Simulation summary

crystal; symmetry; system; functional; remark; binding energy (positive if they attract) (Al_Si(0) + Al_Si(+1) → Al_Si–Al_Si(+1)) [eV]
HfSiO4; I41/amd; Al on Si's site next to Al on Si's site; PBE0; the host may rearrange around Al_Si–Al_Si(+1); 1.09